DFT results

Calculations on Ti$_3$Zn$_2$Cd (Cmmm) with BLYP yield a density of states within about 0.4 eV of the Fermi level of 1.071 states/eV per atom, a spin polarisation near the Fermi level of -6.31 % and a largest spin moment on one atom of 0.330 μB.
With BEEF-vdW, we obtain for InMnSn (P4/nmm) a density of states within about 0.4 eV of the Fermi level of 0.594 states/eV per atom, a spin polarisation near the Fermi level of -31.54 % and a largest spin moment on one atom of 3.479 μB.
Calculations on La4Sn3Ge (Cm) with BEEF-vdW yield a density of states within about 0.4 eV of the Fermi level of 0.834 states/eV per atom.
Calculations on Y2Rh2PbSi (Imma) with HSE03 yield a density of states within about 0.4 eV of the Fermi level of 0.507 states/eV per atom, a highest zone-centre vibration of the computed cell of 312.2 cm⁻¹ and an energy of mixing from YRhSi and YRhPb in the P4/nmm structure of 60.08 meV/atom.